Simulation summary

Q: What does DFT-LDA give for Cs<sub>3</sub>IrH<sub>6</sub> (Fm-3m, cubic) (remark: doubtful: it includes the strain energy of another functional's geometry)?
A: The enthalpy of formation is -0.49 eV/atom.

Task: estimate the r2SCAN meta-GGA result for ScSbTe (Pnma, orthorhombic).
Answer: enthalpy of formation -0.97 eV/atom

Task: estimate the DFT-LDA result for Ta<sub>2</sub>PtAl<sub>3</sub> (P6<sub>3</sub>/mmc, hexagonal) (remark: doubtful: it includes the strain energy of another functional's geometry).
Answer: enthalpy of formation -0.62 eV/atom

Task: estimate the GAM result for Ba<sub>2</sub>Bi<sub>5</sub>As (Cm, monoclinic) (remark: doubtful: it includes the strain energy of another functional's geometry).
Answer: enthalpy of formation -0.26 eV/atom

Q: What does HSE06 hybrid DFT give for Ti<sub>6</sub>CuGa<sub>2</sub> (P-62m, hexagonal)?
A: The enthalpy of formation is -0.25 eV/atom.

Task: estimate the SevenNet-l3i5+D3(BJ) (machine-learned potential) result for YbOBr (P4/nmm).
Answer: enthalpy of formation -2.18 eV/atom

Task: estimate the r²SCAN+SOC result for TiIr<sub>2</sub>Al<sub>8</sub> (Immm, orthorhombic) (remark: doubtful: it includes the strain energy of another functional's geometry).
Answer: enthalpy of formation -0.65 eV/atom

Task: estimate the DFT (PBEsol) result for Li<sub>2</sub>BrI (Cm, monoclinic).
Answer: enthalpy of formation -1.51 eV/atom

Q: What does DFT (PBEsol) give for Zr4Ir4Si3Ge (Pm)?
A: The enthalpy of formation is -1.12 eV/atom.

Task: estimate the r²SCAN+D3(BJ) result for K<sub>4</sub>InBr<sub>5</sub> (I4/m, tetragonal) (remark: doubtful: it includes the strain energy of another functional's geometry).
Answer: enthalpy of formation -1.88 eV/atom

Task: estimate the SevenNet-0 (machine-learned potential) result for CuIn (I4/m) (remark: doubtful: it relaxed to a cell whose proportions differ from the given one's by over 8%).
Answer: enthalpy of formation 0.06 eV/atom

Q: What does r2SCAN meta-GGA give for Ca<sub>4</sub>Cu<sub>3</sub>NiSi<sub>8</sub> (C2/m, monoclinic)?
A: The enthalpy of formation is -0.36 eV/atom.

Q: What does DFT (PBEsol) give for Sc<sub>3</sub>Ir<sub>2</sub>Co (Cmmm, orthorhombic)?
A: The enthalpy of formation is -0.80 eV/atom.

Task: estimate the PET-OMAD-S (machine-learned potential) result for In<sub>2</sub>Ag<sub>2</sub>Au<sub>2</sub>BiSb (Amm2, orthorhombic).
Answer: enthalpy of formation -0.04 eV/atom

Task: estimate the r2SCAN meta-GGA result for V2ZrCrN4 (Pmmm).
Answer: enthalpy of formation -1.22 eV/atom

Q: What does MACE-MPA-0 (machine-learned potential) give for La<sub>3</sub>P<sub>2</sub>S (P-3m1, trigonal)?
A: The enthalpy of formation is -1.84 eV/atom.

Q: What does HSE06 hybrid DFT give for HfZrTi<sub>2</sub>Fe<sub>4</sub>Ir<sub>4</sub>Ga<sub>4</sub> (I-42m, tetragonal)?
A: The enthalpy of formation is -0.59 eV/atom.

Task: estimate the DFT (PBEsol) result for LaNiGe<sub>3</sub> (I4mm, tetragonal).
Answer: enthalpy of formation -0.70 eV/atom

Q: What does r2SCAN meta-GGA give for TiTaC2 (P-3m1)?
A: The enthalpy of formation is -0.90 eV/atom.

Q: What does SCAN+rVV10 give for CaHfN2 (R-3m) (remark: doubtful: it includes the strain energy of another functional's geometry)?
A: The enthalpy of formation is -1.92 eV/atom.

Task: estimate the DFT-LDA result for Ca<sub>2</sub>Pb<sub>4</sub>Te<sub>2</sub>Se<sub>3</sub>S (Pmmm, orthorhombic) (remark: doubtful: it includes the strain energy of another functional's geometry).
Answer: enthalpy of formation -0.92 eV/atom

Task: estimate the WC result for In<sub>4</sub>Te<sub>3</sub>S (Pm, monoclinic) (remark: doubtful: it includes the strain energy of another functional's geometry).
Answer: enthalpy of formation -0.31 eV/atom

Task: estimate the PET-OMAD-S (machine-learned potential) result for an ultrathin sheet of HfZrS<sub>2</sub>Se<sub>2</sub> (Cm, monoclinic) (1 monolayer) (remark: doubtful: it includes the strain energy of another functional's geometry).
Answer: enthalpy of formation -1.45 eV/atom

Q: What does DFT (PBEsol) give for YSiGeTaO<sub>8</sub> (I-4m2, tetragonal)?
A: The enthalpy of formation is -2.77 eV/atom.

Task: estimate the r²SCAN+rVV10 result for TlInF<sub>3</sub> (I4/mmm, tetragonal).
Answer: enthalpy of formation -2.33 eV/atom

Task: estimate the vdW-DF3-opt1 result for Sr<sub>3</sub>CaZn<sub>2</sub> (P4/mmm, tetragonal) (remark: doubtful: it includes the strain energy of another functional's geometry).
Answer: enthalpy of formation -0.14 eV/atom

Task: estimate the DFT (PBEsol) result for Ta<sub>6</sub>Nb<sub>5</sub> (C2/m, monoclinic).
Answer: enthalpy of formation 0.00 eV/atom

Task: estimate the HSE06 hybrid DFT result for Ba2Mg3AlGe4 (P-4m2).
Answer: enthalpy of formation -0.46 eV/atom

Task: estimate the MACE-MPA-0 (machine-learned potential) result for NbPt<sub>6</sub>Ni<sub>2</sub> (C2/m, monoclinic).
Answer: enthalpy of formation -0.33 eV/atom

Q: What does DFT (PBEsol) give for Rh2Al3 (P-3m1)?
A: The enthalpy of formation is -0.81 eV/atom.

Q: What does HSE06 hybrid DFT give for Pt<sub>10</sub>GeSi<sub>4</sub> (C2/m, monoclinic)?
A: The enthalpy of formation is -0.80 eV/atom.

Task: estimate the SCAN+rVV10 result for CdZn4Te5 (Cm) (remark: doubtful: it includes the strain energy of another functional's geometry).
Answer: enthalpy of formation -0.44 eV/atom